First-principles data

At the DFT-r2SCAN level, Cr on Ga's site in wurtzite GaN in P63mc (in its lowest form at each charge) (remark: not checked against measurements) shows an Ω_rel at q = 0 of 1.2 Å3, a formation energy sensitivity to equibiaxial tensile strain in the (001) plane for the defect with charge 0, ∂E_form/∂ε of -61 meV/%, a minimum ∂E_form/∂ε over orientations, uniaxial tension along [100] with lateral relaxation, charge state 0 of -53 meV/% and a highest slope of formation energy vs. tensile strain among defect orientations, uniaxial stress along [100], charge 0 of -4 meV/%.

At the r2SCAN+rVV10 level, the ligand transfer Cl* + Zn(C2H5)2 → C2H5* + ZnCl(C2H5), which hands C2H5 to a top Hf atom (originally bonded to 4 O and 3 Cl) on chlorinated monoclinic HfO2(-111), with 9.2 Cl per nm² (1.31 nm² cell) (remark: this method missed its lab check on barriers; a lower path may exist; includes the strain of a crowded layer; the products lie above the transition state; the saddle covers only part of the step) shows an activation energy from the adsorbed state of 1.06 eV and a ΔE_TS (relative to the separated reactants) of 0.52 eV.

According to PBEsol (partly with r2SCAN force constants) + T-matrix and Boltzmann transport, the point defect Fe_{Si} in Si (charge -1, 1 unpaired electron, no free-carrier scattering, 1e20 defects/cm³) (remark: the same calculation in r2SCAN missed its lab check on dopants that give free carriers; leaves out scattering by the defect's spin or reorientation; rough, as its electronic state depends on the k-points) has an average defect scattering rate of 1 THz phonons from mass contrast alone of 0.034 ns⁻¹, an average defect scattering rate of 1.5 THz phonons from mass contrast alone of 0.20 ns⁻¹, an average defect scattering rate of 2 THz phonons from mass contrast alone of 0.85 ns⁻¹, an average defect scattering rate of 3 THz phonons from mass contrast alone of 20 ns⁻¹, an average defect scattering rate of 4 THz phonons from mass contrast alone of 36 ns⁻¹ and an average defect scattering rate of 6 THz phonons from mass contrast alone of 21 ns⁻¹.

At the CCSD(T)//ωB97X-D3(BJ) level, HfCl3 → HfCl2 + Cl (gas phase) (remark: not checked against measurements; spin-contaminated) shows a ΔE_diss(0 K) of 5.10 eV.

At the rev-vdW-DF2 level, the transfer of CH3N(CH3)CHCH(CH3)O from adsorbed Ni(CH3N(CH3)CHCH(CH3)O) onto the Si-terminated NiSi2(111) surface leaving Ni as an adatom shows a transition-state Ni–N bond length for the bond being broken of 3.14 Å, a ν_imag of the transition state (magnitude, slab frozen) of 244 1/cm, a Q_ads^TS (Bader, net) of -1.50 e and an E_ZPE(TS) − E_ZPE(IS) of -0.07 eV.

At the rev-vdW-DF2 level, adsorbed CHCCHCCH on Al/Co-terminated CoAl(110) shows a closest C(ads)–Co(surf) contact of 1.93 Å, a closest C(ads)–Al(surf) contact of 2.12 Å, an intramolecular C–H bond length of the adsorbed species of 1.10 Å and a longest C–C bond in the adsorbed species of 1.42 Å.

According to rev-vdW-DF2, one O atom filling a single W vacancy 3.1 Å beneath the Si-terminated (112) facet of tetragonal-phase WSi2 (O relaxes off the site) (remark: this method missed its lab check on pure metals) has an O-for-W substitutional energy with μ(O) = E(H2O, gas) − E(H2, gas) and μ(W) = E(solid W) per atom of 2.30 eV and an E_seg (vs. equivalent site 5.1 Å deep, negative when this site is preferred) of -0.76 eV.

According to rev-vdW-DF2//r2SCAN+rVV10, NH2 adsorbed on amorphous SiO2 with 2.1 OSiMe3 and 2.1 OH per nm² (coverage 0.69 per nm², reacted: its N on 1 Si, CH3 came loose from the slab, and in the surface 1 Si-C bond opened) (remark: not checked against measurements; one small patch, and a learned potential made the glass; the surface is metastable, as it has a lower form; other products may be lower) has a reactive adsorption energy from the gas (negative if exothermic) of -0.93 eV.

At the ωB97M-V/C-PCM//B3LYP-D4 level, the cleavage of the Ge–O bond by H2O2 (O–O bond retained) in water for the Ge(OH)2F-OGe(OH)3 cluster model of GeO2 (3 further explicit waters, etchant at 1 mol/L, associative path) (remark: this method missed its lab check) shows a Gibbs energy of activation at 25 °C taken as the largest increase from the reactants or any preceding minimum of 37.7 kJ/mol and a log10 of the Eyring rate constant per bond (s⁻¹) at 25 °C and 1 M etchant of 6.2.

At the ωB97M-V//ωB97X-D3(BJ) level, dissociative electron attachment to gas-phase ZnH2 yielding H⁻ and ZnH (remark: not checked against measurements) shows a thermochemical threshold at 0 K of 2.62 eV.

At the RPBE level, interstitially segregated O at the Σ3 (111)[1-10] STGB in bcc W (one O atom per 0.17 nm² of boundary, pulled along its normal at 0 K with the lateral lattice held, 30-site bicrystal 4.5 Å across at its narrowest with boundaries 14 Å apart, strain counted from the clean bicrystal's length, tension positive) shows a normal stress under 0% tensile strain of -4.3 GPa, a normal stress under 3% tensile strain of 7.9 GPa, a normal stress under 6% tensile strain of 16.0 GPa, a normal stress under 7.5% tensile strain of 17.9 GPa, a normal stress under 8.25% tensile strain of 19.0 GPa and a normal stress under 9% tensile strain of 12.8 GPa.

At the RPBE//rev-vdW-DF2 level, the Langmuir–Hinshelwood step Cl* + H2O* → HCl* + OH* over silicon-terminated C49-TiSi2(021) (a < c < b cell) shows an activation barrier with respect to the separately adsorbed reactants of 0.84 eV.